First-principles data

| Formula | Symmetry | Theory | Result | measured |
|---|---|---|---|---|
| BaCa2F6 | P-3m1 | GGA-PBEsol | GH 29.23 GPa; VRH Young's modulus 77.51 GPa; elastic modulus C11 103.5 GPa; elastic modulus C12 58.04 GPa; elastic modulus C13 56.04 GPa | - |
| Pd3Li3Al2 | Pmm2 | PET-OMat-S (machine-learned potential) | GH 29.33 GPa; VRH Young's modulus 79.43 GPa | - |
| YScN2 | C2/m | PET-MAD-S 1.6 (machine-learned potential) | GH 132.7 GPa; VRH Young's modulus 311.4 GPa; Poisson's ratio (Voigt–Reuss–Hill average) 0.173; longitudinal wave speed cL in a polycrystal 8.090 km s⁻¹; polycrystalline transverse sound velocity 5.085 km s⁻¹; θD from the mean sound velocity 707.1 K | - |
| rhombohedral InAlN2 | R-3m, No. 166 | PET-OMat-S (machine-learned potential) | GH 118.4 GPa; VRH Young's modulus 293.8 GPa; elastic modulus C11 374.4 GPa; elastic modulus C12 126.2 GPa; elastic modulus C13 69.47 GPa; elastic modulus C33 422.2 GPa | - |
| alpha-CsSnI3 | Pm-3m | vdW-DF-cx | GH 8.97 GPa; VRH Young's modulus 23.10 GPa; elastic modulus C11 45.97 GPa; elastic modulus C12 4.25 GPa; elastic modulus C44 4.68 GPa | - |
| Cu2ScAlO4 | P-3m1 | SevenNet-l3i5 (machine-learned potential) | GH 50.65 GPa; VRH Young's modulus 136.4 GPa; elastic modulus C11 199.5 GPa; elastic modulus C12 83.97 GPa; elastic modulus C13 98.12 GPa; elastic modulus C33 465.8 GPa | - |
| Hf3ZrN2 | Immm | SevenNet-l3i5 (machine-learned potential) | GH 57.61 GPa; VRH Young's modulus 155.8 GPa; highest zone-center phonon frequency of the computed cell 526.3 cm^-1; E − E(Amm2 ordering) 2.413 meV atom⁻¹ | - |
| tetragonal VHfSr3O7 | I4mm, No. 107 | CHGNet 0.3.0 (machine-learned potential) | GH 58.66 GPa; VRH Young's modulus 152.3 GPa; elastic modulus C11 239.6 GPa; elastic modulus C12 64.51 GPa; elastic modulus C13 77.49 GPa; elastic modulus C33 217.0 GPa | - |
| monoclinic NiPdGe2 | P21/m, No. 11 | PET-OMat-S (machine-learned potential) | GH 44.64 GPa; VRH Young's modulus 119.6 GPa | - |
| zinc blende ZnTe | - | PET-OMAD-S (machine-learned potential) | GH 23.34 GPa; VRH Young's modulus 60.43 GPa; elastic modulus C11 68.78 GPa; elastic modulus C12 39.16 GPa; elastic modulus C44 31.66 GPa; Poisson's ratio (Voigt–Reuss–Hill average) 0.295 | shear modulus = 23.5 GPa, Young's modulus = 61.1 GPa, C11 = 71.3 GPa (cubic), C12 = 41 GPa (sphalerite, single crystal), C44 = 30.8 GPa (cubic), Poisson's ratio = 0.3 |
| monoclinic BiTl2SbS4 | C2/m, No. 12 | PET-OMAD-S (machine-learned potential) | GH 22.04 GPa; VRH Young's modulus 56.67 GPa | - |
| orthorhombic Sc3Y2N5 | Immm, No. 71 | PET-MAD-S 1.6 (machine-learned potential) | GH 136.7 GPa; VRH Young's modulus 322.1 GPa; Poisson's ratio (Voigt–Reuss–Hill average) 0.178; longitudinal wave speed cL in a polycrystal 8.362 km s⁻¹; polycrystalline transverse sound velocity 5.233 km s⁻¹; θD from the mean sound velocity 734.9 K | - |